Calculated properties

| Compound | Space group | System | Functional | Remark | Result | measured |
|---|---|---|---|---|---|---|
| CdBi2PbO6 | R3 | point defect S(O) (site 1 of 2), on 1 of 24 sublattice sites | HISS | - | theoretical widest gap near the Fermi level 3.133 eV; theoretical gap between filled and empty levels 3.133 eV | - |
| lithium manganate(V) | Pmn2_1 | - | PBEsol+U | - | theoretical widest gap near the Fermi level 1.719 eV; theoretical gap between filled and empty levels 1.719 eV | - |
| Cd4SeTe3 | Pm | - | hybrid DFT (HSE06) | - | theoretical widest gap near the Fermi level 1.227 eV; theoretical gap between filled and empty levels 1.227 eV | - |
| Mg2BiVO6 | Cmcm | - | DSH | - | theoretical widest gap near the Fermi level 5.894 eV; theoretical gap between filled and empty levels 5.894 eV | - |
| InGaAlSb3 | Pm | point defect Vac(In)^{0} (site 1 of 2), cell size N_atoms = 48 | hybrid DFT (HSE06) | - | theoretical widest gap near the Fermi level 0.523 eV; theoretical gap between filled and empty levels 0.000 eV | - |
| Ag2Cr3TaS8 | P2/m | point defect H(i)^{0}, cell size N_atoms = 28 | HISS | not the ground state | theoretical widest gap near the Fermi level 1.468 eV; theoretical gap between filled and empty levels 1.468 eV; net spin moment of the cell 19 μB; largest spin moment on one atom 3.012 μB | - |
| cassiterite (stannic oxide) | - | point defect Ir(Sn), on 1 of 8 sublattice sites | DFT (LDA) | doubtful | theoretical widest gap near the Fermi level 0.233 eV | undoped SnO2 (rutile, P42/mnm): band gap = 3.59 eV (direct forbidden) |
| H2MnPCO6 | C2/m | point defect As(P), on 1 of 4 sublattice sites | HISS | - | theoretical widest gap near the Fermi level 5.346 eV; theoretical gap between filled and empty levels 5.346 eV; net spin moment of the cell 20 μB; largest spin moment on one atom 4.489 μB | - |